DFT results

According to r2SCAN+rVV10, PtS2 (#186) has a bulk over shear modulus of 1.67, a longitudinal sound speed of 3.51 km/s, a transverse sound speed of 2.02 km/s, a mean sound speed of 2.25 km/s, a Debye temperature of 249 K and a minimum lattice thermal conductivity of 0.58 W/(m K).
At the r²SCAN level, Sc2RhGa8 (#123) (remark: metallic, and in good metals electrons carry most of the heat) shows a bulk over shear modulus of 2.02, a longitudinal sound speed of 4.83 km/s, a transverse sound speed of 2.64 km/s, a mean sound speed of 2.94 km/s, a Debye temperature of 342 K and a minimum lattice thermal conductivity of 0.86 W/(m K).
According to r²SCAN, V2RhPt (#65) (remark: metallic, and in good metals electrons carry most of the heat) has a bulk over shear modulus of 1.90, a longitudinal sound speed of 5.61 km/s, a transverse sound speed of 3.12 km/s, a mean sound speed of 3.48 km/s, a Debye temperature of 431 K and a minimum lattice thermal conductivity of 1.1 W/(m K).
At the r²SCAN level, CsCu4Se3 (P4/mmm) (remark: metallic, and in good metals electrons carry most of the heat) shows a bulk over shear modulus of 2.63, a longitudinal sound speed of 3.25 km/s, a transverse sound speed of 1.63 km/s, a mean sound speed of 1.83 km/s, a Debye temperature of 197 K and a minimum lattice thermal conductivity of 0.48 W/(m K).
At the r²SCAN level, Sr4Pd4O11 (P1) shows a bulk over shear modulus of 2.79, a longitudinal sound speed of 5.57 km/s, a transverse sound speed of 2.75 km/s, a mean sound speed of 3.08 km/s, a Debye temperature of 390 K and a minimum lattice thermal conductivity of 1.1 W/(m K).
At the r²SCAN level, MgAg6Ge (#123) (remark: metallic, and in good metals electrons carry most of the heat) shows a bulk over shear modulus of 4.60, a longitudinal sound speed of 3.64 km/s, a transverse sound speed of 1.49 km/s, a mean sound speed of 1.69 km/s, a Debye temperature of 194 K and a minimum lattice thermal conductivity of 0.55 W/(m K).
According to r²SCAN, La2AgS4 (#14) has a bulk over shear modulus of 2.57, a longitudinal sound speed of 4.39 km/s, a transverse sound speed of 2.22 km/s, a mean sound speed of 2.49 km/s, a Debye temperature of 260 K and a minimum lattice thermal conductivity of 0.60 W/(m K).
According to r²SCAN, MoMn8Ru3 (P3m1) (remark: metallic, and in good metals electrons carry most of the heat) has a bulk over shear modulus of 1.37, a longitudinal sound speed of 5.43 km/s, a transverse sound speed of 3.30 km/s, a mean sound speed of 3.65 km/s, a Debye temperature of 463 K and a minimum lattice thermal conductivity of 1.2 W/(m K).
At the r²SCAN level, Ti10GaSb5 (#97) (remark: metallic, and in good metals electrons carry most of the heat) shows a bulk over shear modulus of 1.95, a longitudinal sound speed of 5.62 km/s, a transverse sound speed of 3.10 km/s, a mean sound speed of 3.46 km/s, a Debye temperature of 392 K and a minimum lattice thermal conductivity of 0.95 W/(m K).
According to r²SCAN, HfPt5Zn2 (#139) (remark: metallic, and in good metals electrons carry most of the heat) has a bulk over shear modulus of 2.55, a longitudinal sound speed of 4.35 km/s, a transverse sound speed of 2.21 km/s, a mean sound speed of 2.48 km/s, a Debye temperature of 298 K and a minimum lattice thermal conductivity of 0.80 W/(m K).
At the r²SCAN level, TaMo8 (I4/mmm) (remark: metallic, and in good metals electrons carry most of the heat) shows a bulk over shear modulus of 2.14, a longitudinal sound speed of 6.25 km/s, a transverse sound speed of 3.36 km/s, a mean sound speed of 3.75 km/s, a Debye temperature of 444 K and a minimum lattice thermal conductivity of 1.1 W/(m K).
At the r2SCAN+U level, ZnFeRhO4 (Imma) shows a bulk over shear modulus of 3.12, a longitudinal sound speed of 6.61 km/s, a transverse sound speed of 3.13 km/s, a mean sound speed of 3.52 km/s, a Debye temperature of 474 K and a minimum lattice thermal conductivity of 1.5 W/(m K).